Computed values

Formula  Symmetry  Method  Result
KVO2F2  P21/m  r²SCAN shifted to the HSE06 gap  direct absorption edge (α = 1 μm⁻¹) 3.88 eV; calculated absorption onset relative to the band gap 0.35 eV; direct absorption edge (α = 10 μm⁻¹) 3.88 eV; α_dir(589 nm) 0.00 per μm; ideal PCE at 0.5 μm absorber thickness (direct transitions only) 0.1 %
La7Zn3N2  Cmmm  r2SCAN  ε′(633 nm) -6.7; imaginary permittivity ε″ at 633 nm 18
hexagonal Nb4GaC2N  P-6m2  r2SCAN  ε′(633 nm) 5.7; imaginary permittivity ε″ at 633 nm 20
SrPt6Au6  Immm  r2SCAN  reflectance at 450 nm 54 %; reflectance at 550 nm 57 %; reflectance at 633 nm 61 %; reflectance at 650 nm 62 %
tetragonal Y5Au2Sb  I4/mcm  r2SCAN  occupation n_4d per Y atom 2.1; occupied Y 4d band center relative to the Fermi level -1.81 eV; occupation n_5d per Au atom 9.5; occupied Au 5d band center relative to the Fermi level -5.13 eV; occupation n_5s per Sb atom 1.5; occupied Sb 5s band center relative to the Fermi level -9.77 eV
rhombohedral K2NpIr3O12  R-3m  r2SCAN  Np local moment -1.03 μ_B
Sc6MgIn  P4/mmm  r2SCAN  interband part of Im ε(ω) at a photon energy of 3 eV 9.7; interband part of Im ε(ω) at a photon energy of 5 eV 6.1
monoclinic Na2NdBiS4  P2/m  r2SCAN  ΔE(VB1–VB2) 0.80 eV
tetragonal Ir2AuB2  I4/mmm  r2SCAN  calculated bandgap 0.00 eV
C10H12AgAsF6N4  C2/c  r²SCAN+rVV10 shifted to the HSE06 gap  direct absorption edge (α = 1 μm⁻¹) 4.10 eV; calculated absorption onset relative to the band gap 0.09 eV; direct absorption edge (α = 10 μm⁻¹) 4.16 eV; α_dir(589 nm) 0.00 per μm; ideal PCE at 0.5 μm absorber thickness (direct transitions only) 0.0 %
tetragonal NbVMn2  P4/mmm  r2SCAN  color coordinate L* 75; redness (a*) 2; CIELAB b* -2; C*ab 3
monoclinic ordered TaGa1.5Al0.5  C2/m  r2SCAN  V/N 17.0 A^3/atom